compound; symmetry; system; theory; remark; result
LaInPo2; Amm2; neutral Cu interstitial, 24-atom cell, from the pure elements; HSE; doubtful: it includes the strain energy of another functional's geometry; formation energy E_f 1.02 eV
BaWN3; C2/m; (010) surface, 7.7 Å film; HSE; -; "average nearest-neighbour interatomic distance 1.871 Å; film thickness measured between the outermost atomic centers 6.191 Å; shortest nearest-neighbor distance 1.300 Å"
Ag₂Cu₇ (112̄0) surface; R3̄, #148; 9.1 Å thick; r²SCAN; -; E_surf 1.40 J/m2
ordered ZnS₀.₈Te₀.₂; I4̄, #82; neutral H interstitial defect (Hᵢ), calculated in a cell of 30 atoms; r²SCAN; -; displacement d_max of the most displaced host atom 0.186 Å